DFT results

optB88-vdW//r2SCAN+rVV10 run on methylated amorphous SiO2 with 2.8 × 10¹⁴ Si-CH3/cm² and 1.4 × 10¹⁴ OH/cm² (SiOCH model), reaction O-H* + Ru(cymene)(chd) → O-Ru(chd)(cymene·H)* (Ru(cymene)(chd) = (1,3-cyclohexadiene)(p-cymene)ruthenium) at a full inhibitor layer of (dimethylamino)trimethylsilane (bound by SiMe3(NMe2) + H* → SiC3H9* + C2H7N; 0.7 per nm²), 1.45 nm² cell (remark: not checked against measurements; an unconfirmed saddle; one patch of a glass that a learned potential made; the slab may have a lower form) finished: transition-state energy relative to the separated reactants = 0.97 eV, E_a from the adsorbed state = 2.09 eV, change in transition-state energy due to the inhibitor (inhibited − uninhibited, most favorable site on each) = 0.61 eV